{"formula": "Mg3CdTe4", "sg": "P-43m", "case": "Ni on Cd's site, an ordered alloy", "xc": "r2SCAN+rVV10 with HSE06 band edges", "remark": "such peaks were too low in GaN; this method missed its lab check on levels", "peak photon energy emitted if hole capture by the -1 charge state is radiative [eV]": 1.64}
{"formula": "amorphous SiOCN with 11 at.% H (Si40O40N18C10H14 model)", "case": "reaction Si-O + H2S → Si-SH + H-O of one molecule with one Si-O bond, before gas exposure, at one 1.63 Å bond chosen for a low TS, where the attacked Si is 4-fold coordinated by O and the leaving O is 2-fold coordinated by Si with a bond angle of 144°", "xc": "r2SCAN+rVV10", "remark": "the glass is a bond-switching model", "net atomic charge on the attacked Si (Bader) [e]": 3.26, "Bader charge on the leaving O atom [e]": -1.63}
{"formula": "gaseous TaF3", "case": "name: tantalum trifluoride", "xc": "binary-encounter-Bethe (BEB) theory on G0W0 levels//ωB97X-D3(BJ)", "remark": "not checked against measurements", "8 eV total electron ionisation (EI) cross-section [Å²]": 0.0210, "10 eV total electron ionisation (EI) cross-section [Å²]": 0.533, "12 eV total electron ionisation (EI) cross-section [Å²]": 1.00, "15 eV total electron ionisation (EI) cross-section [Å²]": 1.55, "20 eV total electron ionisation (EI) cross-section [Å²]": 2.84, "30 eV total electron ionisation (EI) cross-section [Å²]": 5.12}
{"formula": "SiH2I adsorbed on Ni/Si-terminated NiSi(111) precovered with 1.3 iPr-amd per nm²", "case": "1.54 nm² cell, iPr-amd: N,N'-diisopropylacetamidinate", "xc": "RPBE//rev-vdW-DF2", "remark": "the same calculation in rev-vdW-DF2 missed its lab check on clean surfaces; the clean surface's cell may differ in width", "change in adsorption energy relative to the clean surface (positive = weaker binding) [eV]": 0.59}
{"formula": "N monomer on Os(0001)", "xc": "GGA-PBEsol", "remark": "not checked against measurements", "energy of adsorption from the free atom (negative for stable adsorption) [eV]": -6.725}
{"formula": "the reaction Ni(CH2CHCH2)(Cp)* → Ni(CH2CHCH)(Cp)* + H* on Si-terminated NiSi2(111) precovered with 5.2 CH2CHCH2 per nm²", "case": "1.15 nm² cell", "xc": "r2SCAN+rVV10//rev-vdW-DF2", "remark": "the same calculation in rev-vdW-DF2 missed its lab check on clean surfaces' barriers; the surface itself rearranges; the layer rearranges into a lower form than its reference; the layer has a lower arrangement that the search missed; counts from the reactant's rearranged layer; the top may be too high, as its layer is in a higher form than the reactant's; the search may have missed a lower arrangement of the layer", "barrier height from the adsorbed reactant to the transition state [eV]": 1.80}
{"formula": "clean RuAl(110) surface with an adsorbed In_3 cluster", "case": "no reaction with the surface", "xc": "GGA-PBEsol", "remark": "the same calculation in r2SCAN+rVV10 missed its lab check", "energy of the heaped or upright form relative to the flat-lying form [eV]": 1.36}
{"formula": "indium gallium zinc oxide", "sg": "P2/m", "case": "W_{In}–O_{i} complex, cations ordered, In site, first shell of 6 O with mean distance 2.19 Å, m_tot = 1 μB at q = +2 and 0 μB at q = +1, metastable (not lowest-energy) state at q = +2", "xc": "HISS", "remark": "one charge is never the lowest (negative U)", "mass-weighted atomic displacement between the relaxed +2 and +1 charge states [amu^½ Å]": 5.88, "maximum ionic displacement between the +2 and +1 charge states [Å]": 0.30}
{"formula": "m-zirconium(IV) oxide", "case": "Cl_{O}–La_{Zr} complex, charge -1, spin 1/2, on the O site with 3 Zr at a mean 2.09 Å, about C1 symmetry, nucleus: O with 4 Zr at 2.13 to 2.30 Å, 3.76 Å from the atom with the most spin", "xc": "HSE", "isotropic ¹⁷O hyperfine constant A_iso [MHz]": -0.68, "anisotropic ¹⁷O hyperfine coupling constant b (A∥ = a + 2b) [MHz]": -2.17, "¹⁷O nuclear quadrupole coupling e²Qq/h [MHz]": -0.49, "nuclear quadrupole coupling asymmetry η": 0.56, "Voronoi atomic spin population ρ [electrons]": 0.021, "p-projected spin magnetization within the atom's PAW sphere [electrons]": 0.007}
{"formula": "baddeleyite-type hafnium(IV) oxide", "case": "Nb_{Hf}–Si_{Hf} complex, net spin moment: 1 μB for charge +2, 0 μB for charge +1", "xc": "DD-r2SCAN + one-dimensional multiphonon theory with HSE06 coupling", "remark": "the same atoms are lower as another defect; the host also self-traps holes; from an extrapolated curve; such values missed their lab check badly, and real capture can be far faster", "direct non-radiative multiphonon capture cross-section for holes at 300 K, defect initially in charge state +1 [cm²]": 6.3e-18}
{"formula": "amorphous In-Ga-Zn oxide (In:Ga:Zn = 2:3:1)", "case": "H atom (neighbours In at 1.82 Å (which has 4 O), Ga at 1.85 Å (4 O); nearest O at 2.43 and 2.45 Å) at interstitial H (charge -1; as H on metal; nearest metals In at 1.8 Å, Ga at 1.9 Å, In at 2.5 Å, Zn at 2.6 Å and In at 3.2 Å)", "xc": "r²SCAN", "remark": "such values missed their lab check, which had only other elements; a learned potential made the glass; usually not the lowest form at this charge", "quadrupolar coupling C_Q(²H) [MHz]": 0.056, "asymmetry parameter of the nuclear quadrupole interaction": 0.45}
{"formula": "6-atom Ag nanocluster on β-Si3N4(10-10) whose surface holds 4.5 NH2 and 4.5 NH per nm²", "case": "most stable horizontal arrangement", "xc": "r2SCAN+rVV10", "shortest Ag-Ag internuclear distance in the cluster [Å]": 2.61, "shortest bond length to surface N [Å]": 2.35, "qB(cluster) [e]": -0.11, "net spin magnetisation of the cluster by Hirshfeld partitioning [μB]": 0.0, "adhesion energy relative to the free cluster frozen in its supported geometry (positive = bound) [eV]": 4.19}